We ran RPBE//r2SCAN+rVV10 on a neutral Ge atom on Al's site in clean AlSb(110) (1.61 nm² cell) (remark: r2SCAN+rVV10 missed its lab check) and found that its segregation energy from the sixth atomic layer to the top atomic layer (negative if favourable) is -0.57 eV, its segregation energy from the sixth atomic layer to the third atomic layer (negative if favourable) is -0.19 eV and its segregation energy from the sixth atomic layer to the fourth atomic layer (negative if favourable) is -0.03 eV. We ran TASK on H_i in the interfacial region of HfSiO4 on Si(001) (0.2 Å into the amorphous HfSiO4 from interface 2, the lower (001) face of Si against HfSiO4, bonded to 2 Si at charge +1, bonded to 1 Si at charge -1) (remark: one site in one model; shallow levels aren't counted) and found that its stable charge with the Fermi level at the VBM of Si is 1 e and its stable charge with the Fermi level at the CBM of Si is -1 e. When a substitutional platinum atom neighboring the lithium interstitial (Pt_Si–Li_i) in c-Si (charge 0, spin 1/2, about C1 symmetry, nucleus: Si with 4 Si at 2.35 to 2.36 Å, 3.86 Å from the atom with the most spin, mean of 2 alike) is calculated with PBEsol on HSE06 geometries (remark: the ground state is unsure), the net spin on the atom (in its Voronoi cell) is 0.030 electrons. When silicon-site beryllium neighboring silicon-site beryllium (BeSi–BeSi) in 4H-SiC (4H polytype, charge -1, spin 1/2, on the hexagonal site of Si and the hexagonal site of Si, about C1 symmetry, nucleus: Si with 4 C at 1.84 to 1.93 Å, 1.87 Å from the atom with the most spin) is calculated with HSE06, the net spin on the atom (in its Voronoi cell) is 0.004 electrons, the net s spin on the atom (in its PAW sphere) is -0.003 electrons, the net p spin on the atom (in its PAW sphere) is -0.005 electrons and the net d spin on the atom (in its PAW sphere) is 0.009 electrons. When the reaction SiH2N(C(CH3)(NCH3))(CH3)* ⟶ Me-amd* + SiH2* on a NiSi(010) slab terminated by Ni and Si (cell axes ordered b < a < c) (Me-amd: N,N'-dimethylacetamidinate) is calculated with harmonic transition-state theory on RPBE//rev-vdW-DF2, the log10 of the forward rate constant in s⁻¹ (200 °C) is 9.1, the log10 of the forward rate constant in s⁻¹ (300 °C) is 9.8, the log10 of the forward rate constant in s⁻¹ (400 °C) is 10.3 and the log10 of the backward rate constant in s⁻¹ (300 °C, per site at unit coverages) is -0.5. We ran LAK on r2SCAN geometries on an O atom (bonded to 3 Ga; 3.35 Å from the defect) at interstitial H (charge +1; as a hydroxyl; nearest metals Ga at 2.5 Å, Ga at 2.6 Å, Ga at 2.8 Å, Ga at 2.9 Å and In at 3.1 Å) in non-crystalline In-Ga oxide of metal composition In:Ga = 1:2 (remark: such values missed their lab check; a learned potential made the glass; includes a lasting rearrangement of the glass) and found that its quadrupole coupling C_Q of ¹⁷O is 5.18 MHz. When hafnium-site scandium neighboring a vacancy on the oxygen sublattice (ScHf–VO) in m-HfO2 (charge 0, spin 1/2, on the O site with 3 Hf at a mean 2.08 Å, about C1 symmetry, nucleus: Hf with 7 O at 2.05 to 2.25 Å, 3.38 Å from the atom with the most spin) is calculated with PBEsol on HSE06 geometries (remark: hardly checked against measurements for such a metal; the orbital term is left out, and may be large; the isotropic part lacks core polarization), the isotropic ¹⁷⁷Hf hyperfine coupling a is 17.3 MHz and the axial ¹⁷⁷Hf hyperfine coupling b (A∥ = a + 2b) is 0.41 MHz. When attack by H2O2, with retention of its O–O bond, that ruptures the Sn–O bond of a Sn(OH)3-OSn(OH)3 cluster representing SnO2 in aqueous medium (with 3 extra explicit water molecules and 1 M etchant, route where the new group first attaches to the metal) is calculated with PBE0-D3(BJ)/SMD//B3LYP-D4 (remark: this method missed its lab check; no saddle was found, so a constrained structure stands in for it; includes the metal's uptake of water; the metal may hold too few waters; forms with a further bridge, which can be much lower, were left out), the Gibbs energy of the first transition state relative to the separated reactants (Sn-O forms, 25 °C) is -43.0 kJ/mol. We ran HSE06 on zirconium-site niobium neighboring zirconium-site silicon (NbZr–SiZr) in monoclinic ZrO2 (ground-state configuration in each charge state) (remark: the supercell may bias an open shell's anisotropy; not checked against measurements) and found that its change in formation energy at a hydrostatic volume change of -1.5% (charge -1, Fermi level at the valence band top) is 28 meV, its change in formation energy at a hydrostatic volume change of +1.5% (charge -1, Fermi level at the valence band top) is -13 meV, its change in formation energy at -2% biaxial strain in the (001) plane (charge -1, Fermi level at the valence band top) is -162 meV, its change in formation energy at +2% biaxial strain in the (001) plane (charge -1, Fermi level at the valence band top) is 5 meV, its change in formation energy at -1% strain under uniaxial stress along [100] (charge -1, Fermi level at the valence band top) is 65 meV and its change in formation energy at +1% strain under uniaxial stress along [100] (charge -1, Fermi level at the valence band top) is -69 meV. When atomic O adsorbed on Ru(10-15) precovered with 1.2 dmbd per nm² (1.69 nm² cell, dmbd: 2,3-dimethylbutadiene) is calculated with rev-vdW-DF2 (remark: this method missed its lab check on clean surfaces), the formation energy (against H2O(g) and H2(g)) is -0.87 eV. We ran PBEsol on r2SCAN geometries on K_Hf in a-Hf41Si11N48 (mean of the per-site values) (remark: not checked against measurements; a learned potential made the glass; some hops differ from the host atom's; only 2 sites gave a value; sites were chosen for an easy hop of the host's atom) and found that its activation energy of the vacancy hop relative to Hf's own (barrier difference less binding) is -1.77 eV. We ran r2SCAN+rVV10 on cadmium-doped ZnO, hexagonal BN-like polymorph with planarity enforced, 8.33% cation-site doping (lattice-matched in plane to wurtzite (0001), biaxially strained by -1%, one SQS supercell (Zn44Cd4O48)) and found that its mean Bader charge of Zn is 1.30 e, its mean Bader charge of Cd is 1.23 e and its mean Bader charge of O is -1.30 e. We ran r2SCAN+rVV10 on the band of the bend of CH bonded to two C and Co (mixed with the C-C stretch of CH bonded to two C and Co; the 3rd highest in wavenumber of 6 such; 2 modes per cell) at the reacting site after the step CoCp(CO)2 → Co(C5H5)(CO)* + CO* on bare Mo(110) surface (supercell cross-section 1.1 nm²) (remark: not checked against measurements; the product may have lower forms) and found that its infrared intensity (per cell, field normal to the surface) is 0.1 km/mol. We ran r2SCAN on HSE06 geometries on silicon-site cadmium (CdSi) in α-quartz SiO2 (P3_221, #154) (charge -1, spin 1/2, about C1 symmetry, nucleus: O with 1 Si at 1.66 Å and 1 Cd at 2.40 Å, with the most spin) and found that its quadrupole coupling eQVzz/h of ¹⁷O is -13.0 MHz and its net spin on the atom (in its Voronoi cell) is 0.792 electrons. When a near-interface Si dangling bond with three O back-bonds at SiO2/Si-strained Si0.5Ge0.5(001) (3.6 Å into the amorphous SiO2 from interface 2, total charge 0, reaction: Si-F + H2O → Si-OH + HF) is calculated with r2SCAN + transition-state theory with a kT/h prefactor (remark: one path at one site in one model; the products have a lower arrangement; not checked against measurements), the log10 of the zero-point-corrected reverse rate per second (at 125 °C) is 6.3 and the log10 of the zero-point-corrected reverse rate per second (at 400 °C) is 9.3. When gaseous [CuF]2 (name: copper monofluoride dimer) is calculated with binary-encounter-Bethe (BEB) theory on G0W0 levels//ωB97X-D3(BJ) (remark: not checked against measurements), the total electron-impact ionization cross section at 70 eV is 9.75 Å², the total electron-impact ionization cross section at 100 eV is 10.5 Å², the total electron-impact ionization cross section at 200 eV is 10.2 Å², the total electron-impact ionization cross section at 500 eV is 7.46 Å² and the total electron-impact ionization cross section at 1000 eV is 5.01 Å². When the reaction RhCl(CO)2* + Al* → Rh(CO)2* + AlCl* on Rh(111) precovered with 11.9 Al per nm² (1.01 nm² cell) is calculated with harmonic transition-state theory on rev-vdW-DF2 (remark: this method missed its lab check on clean surfaces' barriers; a bond is so stretched that an adsorbate may be little more than its pieces; an adsorbed state may be short-lived; it may split as it lands; the surface itself rearranges; the layer rearranges into a higher form than its reference, and a lower one may exist; the search may have missed a lower arrangement of the layer; the barrier may be too low, as DFT didn't follow the whole path; no saddle, as the path falls straight to the products; may be too fast, as any rise to the separated fragments isn't counted), the log10 of the forward rate constant in s⁻¹ (200 °C, per site at unit coverages) is 11.4, the log10 of the forward rate constant in s⁻¹ (300 °C, per site at unit coverages) is 11.5 and the log10 of the forward rate constant in s⁻¹ (400 °C, per site at unit coverages) is 11.7. When the third transition state in the aqueous cleavage of the Si-Si bond of Si(OH)3-Si(SiH3)2GeH3 (a cluster model of SiGe) by OH⁻ (3 further explicit waters, etchant at 1 mol/L, associative path; at this point: H transfer) is calculated with B3LYP-D4/C-PCM, the Si-Si distance (bond to the leaving group) is 3.941 Å and the magnitude of the imaginary frequency is 1391 cm-1. We ran r²SCAN on an O atom (bonded to 4 Zn; 2.71 Å from the defect) at interstitial H (charge -1; as H on metal; nearest metals Zn at 1.6 Å, Zn at 1.6 Å, Zn at 2.8 Å, Zn at 2.9 Å and Zn at 3.2 Å) in amorphous Ga-Zn oxide (Ga:Zn = 1:5) (remark: not checked against measurements; a learned potential made the glass; usually not the lowest form at this charge; includes a lasting rearrangement of the glass; without the cell's charged background, about 0.2 eV higher per unit of positive charge; with the core hole its sign may differ) and found that its initial-state O 1s binding-energy shift (relative to its element's mean in the defect-free film) is -0.14 eV and its initial-state O 1s binding-energy shift (relative to the same atom without the defect) is -0.06 eV. When an In atom (bonded to 6 O at 2.10 to 2.45 Å) in amorphous phase of In-Ga-Zn-O with 3:1:1 cation stoichiometry (pristine structure from quench run 6) is calculated with HSE06 on r2SCAN geometries (remark: such values missed their lab check, which had only other elements; a learned potential made the glass), the quadrupole coupling C_Q of ¹¹⁵In is -147 MHz. When Sb adatom at a close-packed Ir(100) step is calculated with transition-state theory on PBEsol with r2SCAN+rVV10's prefactor (remark: the same calculation in r2SCAN+rVV10 missed its lab check on barriers), the rate per path of hopping on the terrace (25 °C) is 1.3e-06 s⁻¹, the rate per path of hopping on the terrace (100 °C) is 0.0060 s⁻¹, the rate per path of hopping on the terrace (250 °C) is 93 s⁻¹ and the rate per path of hopping on the terrace (400 °C) is 20000 s⁻¹. We ran r²SCAN on tungsten substituting for gallium together with added fluorine near the amorphous HfO2/amorphous InGaZnO4 interface (at a depth of 2.8 Å in amorphous InGaZnO4 from interface 1) (remark: one site in one model; shallow levels aren't counted; its depth differs with its charge) and found that its stable charge across the gap of amorphous InGaZnO4 is 2 e. We ran rev-vdW-DF2 on atomic H adsorbed on Si-terminated MnP-type RhSi(011) (axes b < a < c) precovered with 15.2 H per nm² (cell cross-section 1.58 nm^2) (remark: this method missed its lab check on clean surfaces) and found that its formation energy (against H2(g)) is 0.07 eV and its change in adsorption energy from the clean surface (positive if weaker) is 0.35 eV. We ran DD-RSH-CAM on the molybdenum interstitial (Mo_i) in Mg3CdTe4 (P-43m, #215) (chemically ordered alloy) (remark: a lower state may be missing; spin-orbit coupling matters here, and is left out; less sure for a partly filled d or f shell; the guest may have taken a host atom's site; this method missed its lab check) and found that its transition level above valence band (0/-1) is 3.00 eV and its transition level below conduction band (0/-1) is 0.35 eV.